DFT results

RPBE ΔSCF on r²SCAN+rVV10 geometries run on uncovered (111) face of copper, Br atom (in Br2Sn; bonded to Sn, and to 3 Cu of the surface; one of 2 alike) of reacted SnBr4 (split into Br2Sn (on Cu) and 2 × Br (on Cu)), coverage 1.14 per nm² (remark: not checked against measurements; other products may be lower) finished: chemical shift of the bromine 3d5/2 binding energy relative to bromine bonded to tin in SnBr4 vapour, corrected by adding the work function of the adsorbate-free surface = -2.54 eV
RPBE-D3//r²SCAN+rVV10 run on acetylacetone (enol) adsorbed on a free monolayer of MoS2, coverage 0.72 per nm², intact (remark: not checked against measurements) finished: ΔE_ads (negative means binding) = -0.55 eV
ωB97M-V//r²SCAN+rVV10 run on fluorinated anatase TiO2(101), with 10.3 F per nm², reaction TiCl3* + F* + HCl(g) → TiCl4* + HF(g) at a top Ti atom (originally bonded to 4 O and 2 F), 1.16 nm² cell (remark: not checked against measurements; a state may be metastable) finished: ligand-uptake reaction energy = 0.32 eV
PBEsol on r²SCAN+rVV10 geometries run on free-standing (010) slab of polar orthorhombic (Pca21) HfO2 with 6 cation layers, polar axis c, with 2 HCl taken up on each face per 26 Å² cell (remark: not checked against measurements) finished: surface energy γ (mean of both faces, relative to the crystal and free HCl at 0 K) = -0.27 J m⁻², energy with respect to the bulk monoclinic (P21/c) phase and isolated HCl at 0 K = -12.8 meV per cation, parent-crystal ΔE vs. bulk monoclinic (P21/c) = 60.0 meV per cation, E_ads per HCl on the clean slab (negative if exothermic) = -1.792 eV
PBEsol on HSE06 geometries run on Si, Te-vacancy complex (V_Si–Te_Si), charge +1, spin 1/2, about Cs symmetry, nucleus: Si with 3 Si at 2.35 to 2.48 Å, 3.7 Å from the atom with the most spin, mean of 2 alike (remark: the isotropic part lacks core polarization) finished: ²⁹Si a_iso = -32.9 MHz, silicon-29 dipolar hyperfine coupling constant (A∥ − A_iso)/2 = -2.47 MHz
RPBE + Boltzmann transport with electron-phonon scattering run on NiAs-type ScTe (remark: the same calculation in r2SCAN missed its lab check on Hall coefficients for a constant mean free path; without dispersion, so weakly bound layers or chains may lie too far apart; so anisotropic that a polycrystal's value can lie far from the mean) finished: weak-field ordinary Hall coefficient at 295 K with the magnetic field along the a axis = -1.55 ×10⁻¹⁰ m³/C, R_H (ordinary, B → 0, B ∥ c, T = 295 K, negative if electron-like) = 7.16 ×10⁻¹⁰ m³/C, ordinary Hall effect (OHE) coefficient averaged over orientations at 295 K (weak field, negative for electrons) = 1.35 ×10⁻¹⁰ m³/C, 295 K Hall mobility calculated from directional means (phonon scattering only) = 2.5 cm²/Vs
ωB97M-V/SMD//B3LYP-D4 run on aqueous-phase Si–F bond breaking induced by the OH⁻ ion in Si(SiH3)3–F (model cluster for halogen-etched silicon), no further explicit waters, etchant at 1 mol/L, associative path (remark: this method missed its lab check; with so few waters the separated reactants lie too high, so the etchant seems too reactive) finished: overall free-energy barrier ΔG‡ (25 °C, largest climb from the reactants or any earlier minimum) = 30.8 kJ/mol, log10 of the reaction rate per bond in 1/s from the Eyring equation at 25 °C with 1 M etchant = 7.4
ωB97M-V//r²SCAN+rVV10 run on amorphous Si3N4 with 4.3 NH2 and 4.3 NH per nm², reaction N-H* + Ru(EtCp)(NC4H4) → N-Ru(NC4H4)* + EtCpH (Ru(EtCp)(NC4H4) = (ethylcyclopentadienyl)(pyrrolyl)ruthenium), 1.16 nm² cell (remark: not checked against measurements; its edge-sharing tetrahedra may be unusually reactive; one patch of a glass that a learned potential made; the slab has a lower form) finished: energy change of reaction from isolated reactants to adsorbed products = 1.22 eV
scalar-relativistic r²SCAN run on isolated neutral Ca–Lu diatomic system, lowest electronic state found, spin-unrestricted (remark: spin-contaminated, so the true ground state's may differ) finished: number of spin-up minus spin-down electrons with the atoms 2.8 Å apart = 1
r²SCAN+rVV10 run on α-cristobalite SiO2(101) surface with 4.9 single silanols/nm², etch step (*O)3TiF + HCl(g) → (*O)2TiClF···*OH (HCl adding across the Ti-O back bond; Ti in place of the reacting Si atom), 1.63 nm² cell finished: calculated electronic band gap of the thin slab prior to the step, with surface states included = 4.96 eV, calculated electronic gap of the thin slab model at the TS geometry, counting surface states = 4.03 eV, calculated gap between the highest occupied and lowest unoccupied levels of the thin slab with adsorbed products, including surface states = 4.22 eV
PBEsol + harmonic transition-state theory on rescaled r²SCAN geometries and vibrations run on Ni3Si in Pm-3m, N migration by the interstitial mechanism, under 1 bar each of NH3 and H2, as if the solution stayed dilute and no compound formed (remark: not checked against measurements; reaching this path from the most stable site may cost more) finished: log10 permeability in atoms/(m·s) at 100 °C = -29.0, log10 permeability in atoms/(m·s) at 400 °C = -5.5, log10 permeability in atoms/(m·s) at 800 °C = 5.6
PBE0-D3(BJ)//ωB97X-D3(BJ) run on gas-phase dissociative electron attachment e⁻ + SnCl3(dmae) → SnCl2(dmae) + Cl⁻, dmae: 2-dimethylaminoethoxo (remark: not checked against measurements) finished: thermochemical reaction threshold ΔE(0 K) = 0.01 eV